DFT results

When SrMg5S6 [C2/m] is calculated with PET-OMAD-S (machine-learned potential), the atomic volume is 18.9 A^3/atom.
When orthorhombic Cs2TlAs [No. 38] is calculated with GGA-PBEsol, the formation enthalpy is -0.30 eV/atom.
We ran r²SCAN on a neutral Sn vacancy (site 3 of 3) in tetragonal Sr2Ag3AlSn4 [No. 115] (cell size N_atoms = 30) and found that its average outward relaxation of the first-neighbor shell around the defect is -0.313 Å and its maximum host-atom displacement is 0.777 Å.
When the (100) surface of CaB2C2 [I4/mcm] (5.3 Å film) is calculated with LDA, the computed band gap Eg is 1.75 eV.
We ran r²SCAN on Nb substituting for Sb (site 1 of 2) in Sc4Sb3Se [Cmmm] (1 in 12) and found that its ΔE_sub is 4.63 eV.
We ran HSE on substitutional Ca on the K site (site 3 of 3) in monoclinic ordered K1.5Na0.5ZnSn [No. 6] (site fraction 1/12) (remark: doubtful) and found that its ΔE_sub is -0.04 eV.
When Ca5As4P4 [C2/m] is calculated with GGA-PBEsol, the softest optical mode frequency at q = 0 (negative if unstable) is 72.14 cm-1.
When a neutral Nb vacancy in orthorhombic TiNb2Al9 [No. 69] (cell size N_atoms = 36) is calculated with GGA-PBEsol, the N(E) within ~0.4 eV of EF is 0.324 states/eV per atom.
When a neutral In vacancy in Sc3In2AlN6 [P2/m] (24-atom cell) is calculated with GGA-PBEsol (remark: doubtful), the total spin moment per cell is 0.303 μ_B and the largest single-site spin moment (m_max) is 0.095 μ_B.
We ran PET-OMat-S+D3(BJ) (machine-learned potential) on the trigonal GaBP2 (11-20) surface [No. 156] (3.5 Å thin film) and found that its specific surface energy is 0.70 J/m2.
We ran r²SCAN on Zr substituting for Sc in Mg6LaSc [P4/mmm] (1 in 4) and found that its ΔE_sub is 0.52 eV.
When orthorhombic InAlS3 [No. 36] is calculated with TM, the CBM effective mass is 0.35 m0.
We ran OFR2 on substitutional Si on the P site (site 1 of 2) in tetragonal ordered InP0.5As0.25Sb0.25 [No. 82] (site fraction 1/10) (remark: doubtful: it includes the strain energy of another functional's geometry) and found that its ΔE_sub is 1.52 eV.
When the (11-20) surface of NaHgF3 [R3c] (11.7 Å film) is calculated with r²SCAN, the electron affinity is 5.01 eV.
When a neutral Mn antisite on the Pt site (site 3 of 5) in tetragonal MnPt14Pd [No. 123] (cell size N_atoms = 32) is calculated with r²SCAN, the N(E) within ~0.4 eV of EF is 1.199 states/eV per atom, the spin polarisation near the Fermi level is 6.47 %, the total spin moment per cell is 14.86 μ_B and the largest single-site spin moment (m_max) is 4.186 μ_B.
When tetragonal Pd4Ni [No. 139] is calculated with r²SCAN (remark: doubtful: two programs disagree under PBEsol), the N(E) within ~0.2 eV of EF is 1.050 states/eV per atom.
We ran PET-MAD-S 1.6 (machine-learned potential) on a neutral Cu vacancy in tetragonal Ti6MoCu [No. 139] (32-atom supercell, elemental reference states) and found that its formation energy is 1.77 eV.
We ran PBEsol+D3 on monoclinic ordered Al0.5In1.5O3 [No. 8] (remark: doubtful: it includes the strain energy of another functional's geometry) and found that its ΔE_mix vs. C2/m In2O3 and C2/m Al2O3 is 71.42 meV atom⁻¹.
We ran HSE on Cu4Zn2SiGeSe8 [Amm2] (remark: doubtful: it includes the strain energy of another functional's geometry) and found that its ΔE_mix vs. I-42m Cu2ZnGeSe4 and I-42m Cu2ZnSiSe4 is 0.922 meV atom⁻¹.
We ran GGA-PBEsol on tetragonal Ba2S [No. 129] and found that its N(E) within ~0.4 eV of EF is 0.834 states/eV per atom.
We ran mBEEF on monoclinic Bi2Se3O10 [No. 15] (remark: doubtful: it includes the strain energy of another functional's geometry) and found that its formation enthalpy is -1.08 eV/atom.
When a neutral O vacancy (6-fold site) in tetragonal Ba2LaNbO6 [No. 87] (cell size N_atoms = 40) is calculated with DD-RSH-CAM, the computed maximum gap around the Fermi energy is 3.292 eV, the computed HOMO-LUMO gap is 0.000 eV and the largest single-site spin moment (m_max) is 0.175 μ_B.
When rhombohedral LaYAsSb [No. 160] is calculated with r²SCAN, the atomic volume is 29.8 A^3/atom.
When substitutional Cl on the O site (site 1 of 3) in orthorhombic CdGa2O4 [No. 40] (site fraction 1/24) is calculated with r2SCAN+D3(BJ), the ΔE_sub is 2.14 eV.